{"formula": "diamond cubic Si", "sg": "Fd-3m, #227", "case": "(Au_Si–Sb_Si) defect complex, net spin 1 μB at charge +1 and 2 μB at charge 0", "xc": "r2SCAN + one-dimensional multiphonon theory with HSE06 coupling", "remark": "the spin is unsure; the carrier changes its orbital on the way; from an extrapolated curve; such values missed their lab check badly, and real capture can be far faster", "direct MPE hole capture cross section at room temperature (initial charge 0) [cm²]": 1.3e-14}
{"formula": "amorphous HfO2 on amorphous SiO2", "case": "Si atom (bonded to 4 O at 1.61 to 1.65 Å; 2.8 Å from the defect's centre; 1.8 Å into the amorphous SiO2 from the interface) at interstitial H (charge -1; 2.3 Å into the amorphous SiO2 from the interface) in a stack", "xc": "PBEsol ΔSCF on HSE06 geometries", "remark": "atoms' shifts narrowly missed their lab check; one small model of the interface; the frozen core made Si's shifts 12% too large in test molecules", "change in the same atom's Si 2p binding energy on introducing the defect [eV]": -0.88, "ΔEB^initial(Si 2p) vs. the same atom without the defect [eV]": -0.86, "core-hole screening contribution to the Si 2p shift with respect to the same atom in the absence of the defect [eV]": -0.02}
{"formula": "β-Si3N4(0001) with 6.0 F and 6.0 NH per nm² and adsorbed N2O", "case": "coverage 0.67 per nm², intact", "xc": "r2SCAN+rVV10", "slab deformation energy [eV]": 0.00, "adsorbate distortion energy [eV]": 0.00, "ΔE_int of the deformed adsorbate and slab [eV]": -0.26, "nonlocal dispersion contribution to the adsorption energy [eV]": -0.13, "ΔZPE of adsorption [eV]": 0.02, "maximum adsorbate vibrational wavenumber (harmonic approximation) [cm^-1]": 2345}
{"formula": "polar orthorhombic (Pca21) Hf0.5Zr0.5O2 with Ge on 6.25% of the cation sites and uncompensated vacancies on 1.56% of the O sites", "case": "stress-free, one quasi-random Hf15Zr15Ge2O63 cell, uniform polarization reversal with oxygen crossing the cation planes, through Pbcm", "xc": "DFT (PBEsol)", "remark": "the same calculation in r2SCAN+rVV10 missed its lab check; real films switch at far lower fields", "Ec (intrinsic, max. path slope, forward) [MV/cm]": 14.6, "Ec,int from the path's maximum slope, backward direction [MV/cm]": 14.4}
{"formula": "the aqueous conversion of [In(C2H7NO)(H2O)4]³⁺ (octahedral, singlet, ligand bound by 1 alcohol OH and 1 amine N, protonated at coordinated alcohol O) to [In(C2H7NO)(H2O)5]³⁺ (octahedral, singlet, ligand bound by 1 amine N, protonated at alcohol O)", "case": "balanced by liquid water; ligand, in any protonation state: ethanolamine", "xc": "ωB97M-V/SMD//B3LYP-D4 with no outer waters", "remark": "not checked against measurements", "change in standard Gibbs free energy at 25 °C [kJ mol⁻¹]": 13.6}
{"formula": "clean (110) surface of tungsten", "case": "reaction Mo(NtBu)2(NMe2)2 → Mo(NtBu)2(NMe2)* + NMe2* (Mo(NtBu)2(NMe2)2 = bis(tert-butylimido)bis(dimethylamido)molybdenum), 1.48 nm² cell, gas at 10 Pa", "xc": "transition-state theory on rev-vdW-DF2//r2SCAN+rVV10", "remark": "this method missed its lab check on sticking probabilities; a higher saddle may lie on the way; the saddle may be that of another motion", "base-10 logarithm of the per-site net rate in s⁻¹ at 150 °C, assuming no competing reactions": 4.2, "base-10 logarithm of the per-site net rate in s⁻¹ at 250 °C, assuming no competing reactions": 4.1, "base-10 logarithm of the per-site net rate in s⁻¹ at 350 °C, assuming no competing reactions": 4.0, "base-10 logarithm of the per-site net rate in s⁻¹ at 450 °C, assuming no competing reactions": 3.9}
{"formula": "W_3 cluster on clean Si-Co-Si-trilayer-terminated CoSi2(111)", "case": "lowest flat-lying form", "xc": "r2SCAN+rVV10", "min. d(W–W), intracluster [Å]": 2.64, "nearest-neighbour distance to surface Si [Å]": 2.50, "total Bader charge of the cluster [e]": 1.05, "net spin magnetization of the cluster by Hirshfeld partitioning [Bohr magnetons]": 0.1, "binding energy of the cluster to the surface, relative to the free cluster in the same frozen geometry (positive if bound) [eV]": 14.63}
{"formula": "amorphous In-Ga-Zn oxide (In:Ga:Zn = 2:1:3)", "case": "In atom (neighbours O at 2.03, 2.17, 2.17, 2.22, 2.24 and 2.39 Å; nearest metal Zn at 2.89 Å), defect-free, quenched sample 2", "xc": "LAK ΔSCF on r2SCAN geometries", "remark": "not checked against measurements; a learned potential made the glass", "In 3d core-level binding energy shift relative to the In average in the defect-free film [eV]": 0.27}
{"formula": "cubic Mo", "sg": "Im-3m, #229", "case": "W solute atom at the (110) surface, unreconstructed, with the step along [1-11], on the vicinal (5 4 -1) surface with terraces 11.5 Å wide, one W per 8.1 Å of step, with W in place of a top-layer Mo atom in the terrace's middle", "xc": "r2SCAN+rVV10 on rescaled PBEsol geometries", "local magnetic moment on W [Bohr magnetons]": 0.0}
{"formula": "an isolated pair of neutral Kr and Pd atoms", "case": "lowest electronic state found, the interaction energy over the bare nuclei's repulsion", "xc": "scalar-relativistic r2SCAN", "remark": "not checked against measurements", "screening function of the repulsive pair potential at 2.2 Å": 4.53e-06, "screening function of the repulsive pair potential at 2.4 Å": -2.85e-05}
{"formula": "Te-doped polar orthorhombic Hf0.5Zr0.5O2 (Pca2₁) with Te on 12.5% of cation sites", "case": "stress-free, one quasi-random Hf14Zr14Te4O64 cell", "xc": "r2SCAN+rVV10", "mean BEC of Te [e]": 5.54, "mean BEC of Hf [e]": 5.32, "mean BEC of Zr [e]": 5.38, "mean BEC of O [e]": -2.69}
{"formula": "interstitial F in amorphous In-Zn oxide (In:Zn = 1:3)", "case": "Fermi level at the conduction band minimum, against ½F2", "xc": "hybrid DFT (HSE06)", "remark": "a learned potential made the glass; not checked against measurements", "σ of the defect formation energy E^f over all sampled sites for q = -1 [eV]": 0.20}
{"formula": "gaseous AlMe(hfac)", "case": "name: (hexafluoroacetylacetonato)(methyl)aluminium", "xc": "ωB97M-V//ωB97X-D3(BJ)", "remark": "a ground state's spin is unsure", "E(anion//anion) − E(anion//neutral) [eV]": -0.47}
{"formula": "InGaZnO4", "sg": "P2/m", "case": "vacancy of Zn, with its cations ordered, in its lowest form at each charge", "xc": "hybrid DFT (HSE06)", "remark": "not checked against measurements", "ΔEf (q = -2, EF = E_VBM) at a hydrostatic volume change ΔV/V0 = -1.5% [meV]": -33, "ΔEf (q = -2, EF = E_VBM) at a hydrostatic volume change ΔV/V0 = +1.5% [meV]": 6, "change in defect formation energy at -2% biaxial strain in the (001) plane for charge state -2, with the Fermi level at the VBM [meV]": 249, "change in defect formation energy at +2% biaxial strain in the (001) plane for charge state -2, with the Fermi level at the VBM [meV]": -325, "strain-induced shift in formation energy for charge state q = -2 with EF at the valence band maximum, uniaxial stress along [100], ε = -1% [meV]": 38, "strain-induced shift in formation energy for charge state q = -2 with EF at the valence band maximum, uniaxial stress along [100], ε = +1% [meV]": -40}
{"formula": "monoclinic Hf0.5Zr0.5O2, space group P21/c, with Si substituted on 9.38% of the cation sublattice", "case": "stress-free, one quasi-random Zr15Hf14Si3O64 cell", "xc": "hybrid DFT (HSE06)", "remark": "not checked against measurements; the monoclinic phase is strongly distorted", "average high-frequency dielectric constant ε∞": 4.29}
{"formula": "Ir(CO)2* decomposition to Ir(CO)* + CO* on an Si-terminated IrSi(011) slab with axes labelled so that b < a < c", "xc": "harmonic transition-state theory on r2SCAN+rVV10//rev-vdW-DF2", "remark": "the same calculation in rev-vdW-DF2 missed its lab check on barriers; the barrier may be too low, as DFT didn't follow the whole path", "log10(kf/s⁻¹) at 200 °C": -2.9, "log10(kf/s⁻¹) at 300 °C": -0.3, "log10(kf/s⁻¹) at 400 °C": 1.6, "common logarithm of the rate constant of the back reaction in s⁻¹ per site, at 300 °C and unit coverages": 5.6}
{"formula": "bare W(110) surface relative to amorphous SiO2 with 4.1 OH nm⁻²", "case": "initial uptake of AlCl3 after the inhibitor aniline (100 Pa; a layer with a one-molecule gap in each cell wherever it stays), precursor at 10 Pa", "xc": "transition-state theory on r2SCAN+rVV10 (no better than guessing on published processes)", "remark": "this method missed its lab check on sticking probabilities; first steps on ideal surfaces, not a film's selectivity; one patch of a glass that a learned potential made; the reference surface relaxed to a lower form; the slab has a lower form; this approach missed its lab check on selectivity; uptake on SiO2 may be too high; uptake on W(110) may be too high", "log10 of the uptake selectivity for W(110) over SiO2 (ratio of rates) at 150 °C": 0.0, "log10 of the uptake selectivity for W(110) over SiO2 (ratio of rates) at 250 °C": 0.0, "log10 of the uptake selectivity for W(110) over SiO2 (ratio of rates) at 350 °C": 0.0}
{"formula": "an O vacancy in amorphous Ga-Zn oxide (Ga:Zn = 5:1)", "case": "174-atom sample no. 2", "xc": "HSE06 (relaxed in HSE06)", "remark": "a learned potential made the glass; not checked against measurements; the RPA puts such levels lower in energy", "E_CBM − ε(+2/0), each charge state in its own ground-state site [eV]": 0.31}
{"formula": "neutral Sc atom interacting with a neutral Pd atom in vacuum", "case": "lowest electronic state found, spin-unrestricted", "xc": "scalar-relativistic Hartree-Fock", "remark": "unlike r2SCAN's", "net number of unpaired electrons at 0.45 Å": 3}
{"formula": "first transition state in the aqueous cleavage of the Ge-O bond of Ge(OH)3-OSiH3 (a cluster model of SiGe's oxide) by H3PO4", "case": "3 further explicit waters, etchant at 1 mol/L, associative path; at this point: Ge-O forms", "xc": "B3LYP-D4/C-PCM", "r(Ge–O_leaving) [Å]": 1.772, "abs(ν_imag) [cm^-1]": 51, "length of the partially formed Ge-O bond [Å]": 2.689, "angle of the bond being formed to the leaving-group bond [°]": 175}
{"formula": "MoNCl2/β-Mo2N(001) (mixed Mo/N termination)", "xc": "r2SCAN+rVV10//rev-vdW-DF2", "remark": "the same calculation in rev-vdW-DF2 missed its lab check", "E_f (vs. Mo(s), HCl(g), NH3(g), H2(g)) [eV]": -3.18}
{"formula": "Mo((CH3)3CN)2(N(CH3)2)2 adsorbed on Si-terminated Mo5Si3(110)", "xc": "rev-vdW-DF2", "remark": "this method missed its lab check; some starts fell apart, so it may be short-lived", "E_ads (negative if bound) [eV]": -2.28, "E_f (vs. Mo(s), CH4(g), NH3(g), H2(g)) [eV]": 8.24}
{"formula": "isobutane adsorbed on hydroxylated α-Al2O3(0001), with 15.3 bridging OH per nm²", "case": "coverage 0.73 per nm², intact", "xc": "RPBE-D3//r2SCAN+rVV10", "remark": "not checked against measurements", "adsorption energy E_ads (negative = exothermic) [eV]": -0.43}
{"formula": "gaseous MnBr(CO)2", "case": "name: bromodicarbonylmanganese", "xc": "r2SCAN-D4//ωB97X-D3(BJ)", "remark": "not checked against measurements; a ground state's spin is unsure", "adiabatic EA [eV]": 2.10, "anion vertical detachment energy [eV]": 2.49}
{"formula": "4H-SiC:N (P63mc, [N] = 1.3×10²¹ cm⁻³, 2.78% of Si sites)", "case": "periodic array of neutral dopants, site beside 4 C (quasi-cubic), at the undoped r2SCAN lattice, site symmetry m, no spin-orbit coupling", "xc": "HSE06 on r2SCAN geometries", "remark": "not checked against measurements; another form is close in energy, and other methods may prefer it; one dopant per cell can't show mixed charge states", "number of free carriers each dopant contributes to the host bands": 0.00}
{"formula": "gas-phase dissociation BCl(OtBu) → B(OtBu) + Cl", "xc": "PBE0-D3(BJ)//ωB97X-D3(BJ)", "remark": "not checked against measurements", "0 K bond dissociation energy [eV]": 3.38}
{"formula": "N on O's site in a stack of monoclinic ZrO2(010) between TiN(001) electrodes", "case": "9.8 Å from the electrode's outer plane at interface 1, in the monoclinic ZrO2, at a site bonded to 3 Zr, 9.2×10¹³ per cm²", "xc": "LAK", "remark": "one site in one model; not checked against measurements", "defect formation energy at the electrode Fermi level, referenced to N2 and O2 molecules [eV]": 3.03}
{"formula": "neutral I atom interacting with a neutral Lu atom in vacuum", "case": "lowest electronic state found, head-on collision, by centre-of-mass energy", "xc": "scalar-relativistic Hartree-Fock", "remark": "not checked against measurements", "classical turning point at 1 eV [Å]": 2.151, "classical turning point at 3 eV [Å]": 2.064, "classical turning point at 10 eV [Å]": 1.872, "classical turning point at 30 eV [Å]": 1.613, "classical turning point at 100 eV [Å]": 1.277, "classical turning point at 300 eV [Å]": 0.999}
{"formula": "Pd substitutional at the W site of freestanding single-layer 2H-WSe2", "xc": "r2SCAN+rVV10", "remark": "a lower bound, as the guest's own compounds aren't counted; not checked against measurements", "neutral dopant formation energy in W-rich conditions with fcc Pd as the dopant reference [eV]": 3.63, "neutral dopant formation energy in Se-rich conditions with fcc Pd as the dopant reference [eV]": 2.01}
{"formula": "gas-phase reaction [Sn(OiPr)2]2 → 2 Sn(OiPr)2", "xc": "PBE0-D3(BJ)", "remark": "not checked against measurements", "dissociation enthalpy ΔH at 298 K [kJ mol⁻¹]": 163.1, "entropy of reaction, ΔS_rxn (T = 298 K, P = 1 bar) [J/(mol K)]": 235}
{"formula": "bare a-HfO2", "case": "etch step CH2F2(g) → CH2F (on 1 Hf and 1 O) + F (on 1 Hf) (CH2F2 breaking its C-F bond), 1.19 nm² cell", "xc": "transition-state theory on ωB97M-V//r2SCAN+rVV10", "remark": "not checked against measurements; one patch of a glass that a learned potential made", "log10 of the rate of passing over the activation barrier in s⁻¹ per available site, gas reactant at 1 Torr, 250 °C": 2.7, "log10 of the rate of passing over the activation barrier in s⁻¹ per available site, gas reactant at 1 Torr, 600 °C": 2.3, "log10 of the unimolecular rate constant in s⁻¹ at 25 °C, adsorbed state to transition state": -0.8, "log10 of the unimolecular rate constant in s⁻¹ at 250 °C, adsorbed state to transition state": 4.8, "log10 of the unimolecular rate constant in s⁻¹ at 600 °C, adsorbed state to transition state": 7.8}
{"formula": "Al(CH3CH(CH2)CH3)2Br(ad) → Al(CH3CH(CH2)CH3)2(ad) + Br(ad) on Al3Ti(110) (Al-terminated)", "xc": "harmonic transition-state theory on optB88-vdW//rev-vdW-DF2", "remark": "the same calculation in rev-vdW-DF2 missed its lab check on barriers", "log10(kf/s⁻¹) at 200 °C": 11.9, "log10(kf/s⁻¹) at 300 °C": 12.0, "log10(kf/s⁻¹) at 400 °C": 12.0, "common logarithm of the rate constant of the back reaction in s⁻¹ per site, at 300 °C and unit coverages": 10.0, "log10 of the reaction probability per incident gas molecule at 300 °C": 0.0}